DFT results

[r²SCAN on HSE06 geometries] 4H-SiC, F(C)–C(Si) complex, 4H polytype, charge 0, spin 1/2, on the hexagonal site of Si and the quasi-cubic site of C, about Cs symmetry, nucleus: Si with 4 C at 1.87 to 2.00 Å, 3.22 Å from the atom with the most spin (remark: the isotropic part lacks core polarization): isotropic hyperfine constant a(²⁹Si) = -81.1 MHz, ²⁹Si anisotropic HFCC A_aniso (A∥ = A_iso + 2A_aniso) = -7.40 MHz